Computed values

According to r²SCAN, the (331) face of SrLuPd2 in Fm-3m, no. 225 has a surface energy γ of 0.78 J/m^2.

According to r2SCAN+U ΔSCF estimate, scaled to measurement, K8OBr6 in Fm-3m, no. 225 (site: K1) has an estimated energy of the first 4f–5d absorption band of Eu²⁺ of 2.53 eV.

According to r²SCAN, thorium oxytelluride in P4/nmm, no. 129 has a heat of formation of -2.90 eV atom⁻¹.

At the r2SCAN+U level, CrVO5 in C2, no. 5 shows a density of 3.42 g/cm³.

At the r²SCAN level, a neutral Ti vacancy in L12 TiPt3 in Pm-3m shows a total magnetic moment change ΔM upon vacancy formation of 0.00 μ_B.

According to r2SCAN, N/OH-functionalized (111) diamond (N:OH = 2:1, ε = +1.5%) has an ionization potential of 6.23 eV and an electron affinity (EA) of 1.95 eV.

According to r²SCAN, the (001) surface of TmCuS2 in P2/m (remark: 4f levels left out) has a valence band maximum below the vacuum level of 5.26 eV.

According to r²SCAN, U2RuC2 in I4/mmm, no. 139 has a maximum local magnetic moment of 0.90 μ_B and a magnitude of the spin polarization at the Fermi level of 53 %.